Computed values

DFT (r2SCAN) predicts that the (11-20) surface of Ba2PCl (R-3m) (4.6 Å film) has a mean NN distance of 2.982 Å, a separation of the film's two opposite outermost atomic planes of 1.993 Å and a closest atom–atom distance of 2.957 Å.

DFT (PBEsol) gives the (100) surface of NbYO4 (P21) (15.3 Å thick film) a mean NN distance of 1.995 Å, a separation of the film's two opposite outermost atomic planes of 14.72 Å and a closest atom–atom distance of 1.817 Å.